DFT results

compound; symmetry; case; functional; remark; result
Mn2Ni3Si; P6_3/mmc; indium-on-silicon substitution, site fraction 1/6; SOGGA; -; "DOS within ~0.4 eV of EF 0.695 states/eV per atom; degree of spin polarisation around EF -23.03 %; net spin magnetic moment per cell 48.05 μB; largest local magnetic moment (spin contribution) 3.474 μB"
Ba2Sr6Ca (1 0 0) surface; C2/m; t_film = 12.5 Å; HSE06 hybrid DFT; -; work function Φ 2.45 eV
Ta3VW2; P4/mmm; (110) surface, 4.5 Å film; DFT (PBEsol); -; surface energy 2.94 J/m²
ordered BaIn0.5Ga3.5; P-4m2; neutral oxygen interstitial, 30-atom simulation cell, with respect to the elemental phases; r2SCAN meta-GGA; -; E_f -2.95 eV
Sc2Ir; Fd-3m; cobalt-on-iridium substitution, site fraction 1/8; AM05; doubtful: it includes the strain energy of another functional's geometry; substitutional energy 1.45 eV
Cs2GeSeTe (0 1 0) surface; P2_1/m; t_film = 4.4 Å; HSE06 hybrid DFT; -; computed Eg (direct) 1.754 eV
MgPdGa (1 0 0) surface; I4mm; t_film = 4.9 Å; DFT (PBEsol); -; surface energy 1.48 J/m²
LaZn3N3; P63/mmc; neutral La vacancy, 42-atom cell; BLYP; -; "net spin magnetic moment per cell 1.048 μB; largest local magnetic moment (spin contribution) 0.141 μB"